{"formula": "gaseous V(OiPr)4", "xc": "PBE0-D3(BJ)", "shortest V-O distance (centre to ligand) [Å]": 1.765, "longest V-O distance (centre to ligand) [Å]": 1.785, "intrinsic atomic orbital charge on the central V [e]": 1.50, "Bader charge on the central V [e]": 2.16}
{"formula": "cubic NiAl (nickel monoaluminide)", "sg": "Pm-3m, cubic", "case": "Cu diffusion by exchange with a vacancy, on the Ni sublattice, in a pair with one Ni vacancy", "xc": "PBEsol on r2SCAN geometries", "remark": "not checked against measurements; an upper bound; activation energies built on it missed their lab check", "migration barrier (in all three dimensions) [eV]": 2.69, "top of the highest hop in which the guest moves (above the lowest guest-vacancy pair) [eV]": 1.88}
{"formula": "bare TiN(100) surface", "case": "bis(ethylcyclopentadienyl)ruthenium adsorbed on a full inhibitor layer of pivalic acid (bound by tBuCOOH → C5H9O2* + ½ H2; 3.9 per nm²), A = 1.78 nm² per cell", "xc": "transition-state theory on optB88-vdW//r2SCAN+rVV10", "remark": "not checked against measurements; its electronic state is in doubt; the reference layer relaxed to a lower form; with estimated vibrations", "log10 of the rate constant of molecular desorption in s⁻¹ (150 °C)": 11.2, "log10 of the rate constant of molecular desorption in s⁻¹ (250 °C)": 12.6}
{"formula": "Si52N56H16 supercell representing Si-rich amorphous SiN:H with 13 at% H", "case": "reaction Si-N + H2O → Si-OH + H-N of one molecule with one Si-N bond, one site selected for a low TS, d(Si–N) = 1.78 Å, neighbors: 3 N + 1 Si (attacked Si), 3 Si (leaving N), ∠Si–N–Si = 103°, 113° from this bond", "xc": "rev-vdW-DF2 on r2SCAN+rVV10 geometries", "remark": "the same calculation in r2SCAN+rVV10 missed its lab check on reaction energies; the glass is a bond-switching model", "reaction energy (from the free gas and the empty glass, negative if favourable) [eV]": -0.76}
{"formula": "otherwise clean 2×1-reconstructed Si(001) with the first atom's dimer partner replaced by one As atom", "case": "reaction H* + H* → H2(g) (recombinative desorption) at neighbouring atoms of two dimers in one row (Si-H and Si-H), A = 2.36 nm² per surface cell", "xc": "transition-state theory on r2SCAN+rVV10", "remark": "this method missed its lab check on barriers; a bare dimer is flat rather than buckled in some state", "log10 of the rate constant of crossing the barrier in s⁻¹ (400 °C)": -2.5, "log10 of the rate constant of crossing the barrier in s⁻¹ (600 °C)": 1.4, "log10 of the rate constant of crossing the barrier in s⁻¹ (800 °C)": 3.8, "log10 of the rate constant of crossing the barrier in s⁻¹ (1000 °C)": 5.5}
{"formula": "single Cl-for-Al substitution 2.1 Å under the mixed Al–Co termination of CoAl(110)", "xc": "rev-vdW-DF2", "height of Cl above the clean surface's top atoms [Å]": -1.66, "displacement of Cl from the lattice site [Å]": 0.55, "distance from Cl to the nearest Co [Å]": 2.10, "Bader charge of Cl [e]": -0.61, "largest displacement of a host atom [Å]": 0.36}
{"formula": "the gas-phase dissociative ionization e⁻ + WCl5(OH) → WCl5⁺ + OH + 2 e⁻", "xc": "ωB97M-V//ωB97X-D3(BJ)", "remark": "not checked against measurements", "thermochemical threshold energy at 0 K [eV]": 11.51}
{"formula": "loss of one H atom from adsorbed CH2COH to the Ir(111) surface, leaving CH2CO* and H*", "xc": "optB88-vdW//rev-vdW-DF2", "remark": "the same calculation in rev-vdW-DF2 missed its lab check", "activation barrier from the adsorbed reactant [eV]": 0.61}
{"formula": "zinc-blende SiGe", "case": "substitutional Tc impurity at the Si site, ordered alloy, total magnetic moment 1 μB for q = 0 and 0 μB for q = -1", "xc": "HSE06", "mass-weighted displacement ΔQ between the charge states (0/-1) [amu^½ Å]": 0.84, "largest displacement of an atom between the charge states (0/-1) [Å]": 0.04}
{"formula": "silicon (100) surface in the 2×1 reconstruction with one hydrogen atom at each end of every dimer", "case": "etch step (*Si)2(*SiH)SiF + HF(g) → (*Si)(*SiH)SiF2 + *SiH (HF breaking the Si-Si back bond; biaxially strained by -2%), simulation cell of 1.14 nm²", "xc": "HSE06-D3(BJ)//r2SCAN+rVV10", "remark": "its k-points omit Γ, so the gap may be too wide", "computed gap of the thin slab with its surface states (before the step) [eV]": 2.07, "highest occupied level of the slab (before the step, relative to vacuum) [eV]": -5.50, "lowest unoccupied level of the slab (before the step, relative to vacuum) [eV]": -3.43, "computed gap of the thin slab with its surface states (at the transition state) [eV]": 2.03, "computed gap of the thin slab with its surface states (with the products adsorbed) [eV]": 2.11}
{"formula": "the aqueous cleavage of the Si-O bond of Si(CH3)3-OSi(OH)3 (a cluster model of a silylated oxide or low-k film) by F⁻", "case": "3 further explicit waters, etchant at 1 mol/L, associative path", "xc": "r2SCAN-D4/SMD//B3LYP-D4", "remark": "this method missed its lab check", "Gibbs energy of the reactant complex relative to the separated reactants (25 °C) [kJ/mol]": 7.2, "Gibbs energy of the first transition state relative to the separated reactants (Si-F forms, 25 °C) [kJ/mol]": 87.9, "Gibbs energy of the intermediate relative to the separated reactants (adduct, 25 °C) [kJ/mol]": 75.9, "Gibbs energy of the second transition state relative to the separated reactants (Si-O breaks, 25 °C) [kJ/mol]": 79.3, "Gibbs energy of the product complex relative to the separated reactants (25 °C) [kJ/mol]": 45.6}
{"formula": "bare W(110) surface", "case": "MoOCl4 adsorbed on a full inhibitor layer of bis(dimethylamino)dimethylsilane (bound by SiMe2(NMe2)2 → SiC4H12N* + C2H6N*; 1.3 per nm²), less one molecule per cell,, A = 1.48 nm² per cell", "xc": "r2SCAN+rVV10", "remark": "not checked against measurements", "molecular adsorption energy (negative if bound) [eV]": -6.07}
{"formula": "initially bare bixbyite In2O3(111), after adsorbing 5.1 HBr per nm²", "case": "removal of one surface atom as InBr3(g), 1.78 nm² cell", "xc": "rev-vdW-DF2//r2SCAN+rVV10", "remark": "not checked against measurements; a rebuilt layer, which a real surface needn't reach; an upper bound", "removal energy (at the easiest site found, with any ligands taken from the surface) [eV]": 2.20}
{"formula": "α-quartz silica", "sg": "P3221, trigonal", "case": "substitutional Al impurity at the Si site paired with Cu at an interstitial site, charge +1, spin 1/2, about C1 symmetry, nucleus: O with 1 Si at 1.64 Å, 1 Al at 1.81 Å and 1 Cu at 1.99 Å, 1.99 Å from the atom with the most spin", "xc": "PBEsol on HSE06 geometries", "isotropic ¹⁷O hyperfine coupling a [MHz]": -42.0, "axial ¹⁷O hyperfine coupling b (A∥ = a + 2b) [MHz]": -19.3, "quadrupole coupling eQVzz/h of ¹⁷O [MHz]": 4.90, "net spin on the atom (in its Voronoi cell) [electrons]": 0.114}
{"formula": "amorphous indium gallium oxide with an atomic In:Ga ratio of 1:1", "case": "O atom (neighbours Ga at 1.83 Å (which has 3 O), In at 2.14 Å (5 O), In at 2.21 Å (6 O); 2.89 Å from the defect) at an O vacancy (charge +1; the missing O was bonded to 3 Ga; nearest metals Ga at 1.9 Å, Ga at 2.1 Å, Ga at 2.3 Å, Ga at 3.3 Å and In at 3.4 Å)", "xc": "HSE06 on r2SCAN geometries", "remark": "a learned potential made the glass; the structure isn't a minimum in HSE06; it may ionize in a larger cell; this form is never the stable one in HSE06", "net s spin on the atom (in its PAW sphere) [electrons]": 0.006, "net p spin on the atom (in its PAW sphere) [electrons]": 0.039}
{"formula": "calcium- and zirconium-codoped wurtzite AlN, with 8.33% and 8.33% of cation sites occupied, respectively", "case": "(0001) layer biaxially strained by 0%, one Al40Ca4Zr4N48 quasirandom cell, no configurational averaging", "xc": "PBEsol", "remark": "not checked against measurements", "static permittivity perpendicular to c (at fixed strain)": 9.57, "static permittivity along c (at fixed strain)": 12.11}
{"formula": "a free-standing (010) film of 6 cation layers cut from monoclinic (P21/c) Hf0.5Zr0.5O2", "case": "Hf and Zr in alternate planes, with 1 × (O replaced by NH) on each face per 27 Å² cell", "xc": "HSE06 on r2SCAN+rVV10 geometries", "remark": "not checked against measurements; sensitive to the arrangement of H; the k-mesh can miss a band edge", "electron affinity (from the bulk band edge, mean of both faces) [eV]": 2.41}
{"formula": "bare C54-TiSi2(001)", "case": "reaction MoO2Cl2 → MoO2Cl* + Cl* at a full inhibitor layer of ethanol (bound by EtOH → C2H5O* + H*; 5.1 per nm²), 1.57 nm² cell", "xc": "r2SCAN+rVV10", "remark": "not checked against measurements; the slab has a lower form", "reaction energy (from the separated reactants to the adsorbed products) [eV]": -1.68}
{"formula": "bare Ru(0001)", "case": "surface Ru atom (bonded to 9 Ru, and to O of the adsorbate; level with the adsorbate-free surface's top heavy atom; one of 2 alike) beside intact adsorbed MeSO3H, coverage 0.99 per nm²", "xc": "r2SCAN+rVV10", "remark": "at best metastable, as a reacted form is lower", "shortest bond length Ru-Ru [Å]": 2.59, "longest bond length Ru-Ru [Å]": 2.75, "bond length Ru-O (to the adsorbate) [Å]": 2.31}
{"formula": "gas-phase reaction WOBr4 → WBr4 + O", "xc": "optB88-vdW//PBE0-D3(BJ)", "remark": "not checked against measurements", "reaction enthalpy at 298 K [kJ/mol]": 636.0}
{"formula": "gas-phase reaction Ru(C2H5)Cp(CO)2 + Si(OH)(NH2)3 → Ru(OSi(NH2)3)Cp(CO)2 + C2H6", "case": "second reactant: a molecular model of a silanol on nitride; surface modeled: silicon nitride", "xc": "r2SCAN-D4//ωB97X-D3(BJ)", "remark": "not checked against measurements", "reaction enthalpy at 298 K [kJ/mol]": -3.2}
{"formula": "Ti-doped monoclinic HfO2 (P21/c) with 12.5% of cation sites substituted", "case": "+2% biaxial strain relative to the polar phase's (111) plane, lowest-energy orientation for this phase, one Hf28Ti4O64 SQS cell", "xc": "r2SCAN+rVV10", "volume per cation site [Å³]": 32.55, "mean in-plane stress (positive if tensile) [GPa]": -2.5}
{"formula": "a-Si3N4 surface bearing 4.3 NH2 groups and 4.3 NH groups per nm²", "case": "RuO4 adsorbed on a full inhibitor layer of pivalic acid (bound by tBuCOOH + NH2* → C5H9O2* + NH3; 3.4 per nm²), A = 1.16 nm² per cell", "xc": "rev-vdW-DF2//r2SCAN+rVV10", "remark": "not checked against measurements; its electronic state is in doubt; one patch of a glass that a learned potential made; the slab has a lower form", "molecular adsorption energy (negative if bound) [eV]": -0.30}
{"formula": "gaseous SiMe3(OCH2CF3)", "case": "name: trimethyl(2,2,2-trifluoroethoxy)silane", "xc": "r2SCAN-D4//ωB97X-D3(BJ)", "remark": "not checked against measurements", "vertical ionization energy [eV]": 9.54, "adiabatic ionization energy [eV]": 9.10}
{"formula": "amorphous HfO2 with 6.7 OH per nm²", "case": "reaction O-H* + HfI4 → O-HfI3* + HI, 1.19 nm² cell", "xc": "HSE06-D3(BJ)//r2SCAN+rVV10", "remark": "not checked against measurements; one patch of a glass that a learned potential made", "reaction energy (from the separated reactants to the adsorbed products) [eV]": -2.93, "reaction energy (from the separated reactants to the separated products) [eV]": -2.25, "desorption energy of the gaseous product [eV]": 0.69}
{"formula": "L12 Al3Sc", "sg": "Pm-3m", "case": "Sb on Al's site", "xc": "r²SCAN", "remark": "not checked against measurements", "relaxation volume [Å³]": 7.8, "slope of the formation energy with tensile biaxial strain in the (001) plane (minimum over orientations) [meV/%]": -73, "slope of the formation energy with tensile biaxial strain in the (001) plane (maximum over orientations) [meV/%]": -73, "slope of the formation energy with tensile strain under uniaxial stress along [100] (minimum over orientations) [meV/%]": -30, "slope of the formation energy with tensile strain under uniaxial stress along [100] (maximum over orientations) [meV/%]": -30}
{"formula": "gaseous Si(CF3)Cl2⁻", "case": "singlet, anion of: dichloro(trifluoromethyl)silicon", "xc": "ωB97X-D3(BJ)", "Si-C distance [Å]": 1.999, "Si-Cl distance (center to ligand) [Å]": 2.176, "C-Si-Cl angle [degrees]": 94, "Cl-Si-Cl angle [degrees]": 99}
{"formula": "the aqueous conversion of [Ce(H3SiO4)(OH)(H2O)6]⁺ (square antiprismatic, doublet, ligand bound by 1 O, protonated at O ×3) to [Ce(H3SiO4)(OH)(H2O)5]⁺ (capped trigonal prismatic, doublet, ligand bound by 1 O, protonated at O ×3)", "case": "balanced by liquid water; ligand, in any protonation state: silicate", "xc": "r2SCAN-D4/SMD//B3LYP-D4 with no outer waters", "remark": "not checked against measurements; Ce's f orbital was held fixed, which can move it by several kJ/mol", "standard Gibbs energy change at 25 °C [kJ/mol]": 9.3}
{"formula": "gas-phase reaction NHNH → NHN + H", "xc": "CCSD(T)//PBE0-D3(BJ)", "remark": "not checked against measurements", "reaction enthalpy at 298 K [kJ/mol]": 266.2}
{"formula": "SiO2 on Si3N4", "case": "Si atom (bonded to 1 H at 1.46 Å, 1 O at 1.63 Å and 2 N at 1.69 to 1.82 Å; 0.7 Å into the amorphous Si3N4 from the interface) in a stack", "xc": "HSE06 ΔSCF", "remark": "atoms' shifts narrowly missed their lab check; one small model of the interface; the frozen core made Si's shifts 12% too large in test molecules", "core-level Si 2p binding-energy shift (relative to the mean line inside the amorphous Si3N4) [eV]": 0.01}
{"formula": "wurtzite ZnO", "sg": "P63mc", "case": "N on O's site, net spin 2 μB at charge +3 and 1 μB at charge +2", "xc": "HSE06 + one-dimensional multiphonon theory", "remark": "one charge is never the lowest (negative U); the repulsion is overstated; such values missed their lab check badly, and real capture can be far faster", "direct multiphonon capture cross-section at 300 K (hole capture at charge +2) [cm²]": 2.3e-21, "direct multiphonon capture cross-section at 150 K (hole capture at charge +2) [cm²]": 3.2e-23, "direct multiphonon capture cross-section at 450 K (hole capture at charge +2) [cm²]": 1.7e-20, "direct multiphonon capture coefficient at 300 K (hole capture at charge +2) [cm³/s]": 2.1e-14, "activation energy of the capture cross-section near 300 K (hole capture at charge +2) [eV]": 0.14}
{"formula": "amorphous In-Ga-Zn oxide (In:Ga:Zn = 4:2:3)", "case": "O atom (bonded to 1 In and 2 Zn; to 1 In and 3 Zn without the defect; 3.29 Å from the defect) at interstitial H (charge -1; as a hydroxyl; nearest metals Ga at 2.4 Å, Zn at 2.6 Å, Zn at 2.8 Å, In at 2.9 Å and Ga at 3.0 Å)", "xc": "r²SCAN", "remark": "such values missed their lab check; a learned potential made the glass; metals trap two of the electrons, and in HSE06 such forms are almost never as stable as charge +1", "quadrupole coupling C_Q of ¹⁷O [MHz]": 4.05, "field-gradient asymmetry η": 0.72}